{"compound": "scheelite ErCrO₄", "method": "r2SCAN+U", "remark": "4f moments left out; the magnetic order is undecided", "magnetic moment [μB/atom]": 0.00}
{"compound": "YAgCr₂O₈", "space_group": "I4̄m2", "method": "r²SCAN", "shear modulus μ [GPa]": 29, "Young's modulus E [GPa]": 79}
{"compound": "TlLaF4", "space_group": "P4/mmm", "method": "strained cells' levels (r2SCAN, without spin-orbit coupling)", "electron deformation potential [eV]": 3.4}
{"compound": "Na3Ag", "space_group": "Pmmn", "method": "r²SCAN", "magnetic moment [μB/atom]": 0.00}
{"compound": "Ca3Cu6Ga5", "space_group": "Immm", "method": "r²SCAN", "intraband plasma energy at the r2SCAN level [eV]": 4.49, "r2SCAN resistivity of a square wire of width 8 nm at room temperature [μΩ cm]": 38.8, "r2SCAN electron-phonon resistivity at 77 K in the Ziman approximation [μΩ cm]": 5.50, "Drude momentum relaxation time at room temperature calculated with r²SCAN [fs]": 8.5, "temperature coefficient of the phonon-limited resistivity at room temperature in r2SCAN [% per K]": 0.350, "electrical resistivity anisotropy ratio (max/min)": 1.23}
{"compound": "Mn₁₂Ge₅", "space_group": "R32", "system": "(101̄4) surface plane", "method": "r²SCAN", "specific surface energy [J m⁻²]": 1.36}
{"compound": "Li₃LuI₆", "space_group": "C2", "method": "r²SCAN", "crystallographic density Dx [g/cm^3]": 4.69, "energy above the convex hull of competing phases [meV per atom]": 15, "cohesive energy [eV/atom]": 3.10}
{"compound": "Fe2WO6", "space_group": "P42/mnm", "method": "HSE06, on the structure from r2SCAN+U, of the electrons alone, at long wavelengths", "birefringence magnitude": 0.110, "n": 2.468}